Calculated properties

1. MnCs₂O₂ (space group #72): r2SCAN+U crystallographic density Dx 5.00 g/cm^3, formation energy with respect to competing phases 21 meV/atom
2. TiCu₆Si₂S₉ (space group #44): r2SCANh ΔEf -0.71 eV/atom
3. TaMnO₄ (space group #65): r2SCAN meta-GGA ΔEf -2.68 eV/atom
4. Al₂C (space group #166): r2SCAN+D4 calculated bandgap energy 0.00 eV
5. MnCaB₄ (space group #55), (1 1 0) slab: r2SCAN meta-GGA surface energy per unit area 2.49 J/m^2
6. Al₇Zn₂Cu₂Li (space group #123), (1 0 6) slab: r2SCAN meta-GGA surface energy per unit area 0.82 J/m^2
7. SnICl (space group Pnma): r2SCAN meta-GGA lightest principal electron mass 0.33 m₀, largest principal value of the conduction-band effective mass tensor 1.37 m₀, energy separation to the next conduction band at the CBM 0.22 eV, closest approach in energy of the next band to the lowest conduction band in the vicinity of the CBM 0.00 eV, energy separation between the CBM and the opposite-spin conduction band edge 0.00 eV, minimum eigenvalue of the hole effective-mass tensor 1.87 m₀
8. Sc₁₇CO₆N₁₀ (space group #12): r2SCAN, for the best-conducting or the mean polarisation lowest plasmon energy (best-conducting or mean polarization) 1.90 eV
9. GeI2Br2 (space group F-43m): r2SCAN+rVV10 volume per atom 40.4 Å3/atom
10. MgLiBS₃ (space group #9): HSEsol ΔEf -1.05 eV/atom
11. Ir₃Ni (space group #221): r2SCAN meta-GGA shear modulus μ 162 GPa, E 416 GPa
12. LaSbSiO₆ (space group #188): HSEsol calculated lowest direct bandgap 6.16 eV, calculated band gap in the presence of spin-orbit coupling 5.84 eV, crystallographic density Dx 5.77 g/cm^3, formation energy with respect to competing phases 9 meV/atom
13. zinc blende manganous sulfide: r2SCAN, quasi-harmonic to first order r2SCAN-calculated average linear thermal expansivity at T = 300 K 2.5 10⁻⁶/K, average linear thermal expansion coefficient from 300 to 1000 K calculated with r2SCAN 3.4 10⁻⁶/K, thermodynamic Gruneisen parameter γth at T = 300 K from the r2SCAN meta-GGA 0.25, r2SCAN thermal pressure coefficient at 300 K 0.45 MPa/K
14. MgAgAs-type NiLuSb: AMSET without the carriers' screening of phonons (r2SCAN's bands fitted to HSE06's, with spin-orbit coupling) relative contribution of polar optical phonons to hole scattering in the pure crystal at 300 K 91 %, p-type power factor anisotropy at 300 K (AMSET, best-axis peak over worst-axis value at the same doping) 1.0, doping-optimised p-type AMSET power factor along the most favourable axis at 300 K 28.7 μW/(cm K²), AMSET electrical conductivity at 300 K for a hole concentration of 10¹⁹ cm⁻³ 440 S/cm, hole drift mobility μ computed using AMSET at a carrier density of 10¹⁹ cm⁻³ and 300 K 275 cm2/V·s
15. LiGe (space group #63): rev-vdW-DF2 ΔEf -0.27 eV/atom
16. Zr₄MgN₆ (space group #12), gap: HSE06, wavelength: 248, period: 100, width: 30, height: 150: PBEsol with the gap of HSE06, with independent particles film refractive index at 248 nm 2.81, imaginary refractive index k of the film at 248 nm 1.59
17. Li2Ti3N4 (space group R-3m): r2SCAN meta-GGA shear modulus μ 150 GPa, E 351 GPa
18. IrTcSi₃ (space group #60), temperature: 300: DFT (PBEsol) directionally averaged isotopically pure lattice thermal conductivity κ_lat at 300 K from the Boltzmann transport equation with the PBEsol functional 3.39 W/m-K, proportion of heat-carrying phonon scattering caused by 4-phonon interactions at 300 K (Peierls-Boltzmann equation, DFT-PBEsol) 11.0 %, PBEsol BTE phonon MFP at 50% thermal conductivity accumulation at 300 K 43.4 nm
19. AuGa2Te4 (space group R-3m): optB86b-vdW volume per atom 28.8 Å3/atom
20. BiNaRb₂F₆ (space group #14): HSE06 hybrid DFT calculated lowest direct bandgap 6.51 eV
21. Al₆ZnTi (space group #123): r2SCAN meta-GGA magnetic moment per atom 0.00 μB/atom
22. Cs2LuGaO4 (space group P63mc): r2SCANh calculated lowest direct bandgap 3.89 eV, crystallographic density Dx 5.26 g/cm^3
23. GaHgCsSe₃ (space group #15): r2SCAN meta-GGA volume per atom 31.6 Å3/atom
24. Re₂AgBa₄LiN₈ (space group #6): r2SCAN meta-GGA crystallographic density Dx 6.81 g/cm^3, formation energy with respect to competing phases 7 meV/atom, cohesive energy Ec 4.94 eV/atom